First-principles data

[transition-state theory on optB88-vdW//r²SCAN+rVV10] SiO2 (amorphous, dried, strained exposed Si, 1.4 free OH/nm²), MoOCl4 adsorbed, supercell area of 1.45 nm² (remark: not checked against measurements; one patch of a glass that a learned potential made; the slab has a lower form): activation energy of non-dissociative desorption at 250 °C (Arrhenius) = 0.78 eV, log10(k_des/s⁻¹) for molecular desorption at 150 °C = 8.1, log10(k_des/s⁻¹) for molecular desorption at 250 °C = 10.0, log10(k_des/s⁻¹) for molecular desorption at 350 °C = 11.1, log10(k_des/s⁻¹) for molecular desorption at 450 °C = 12.0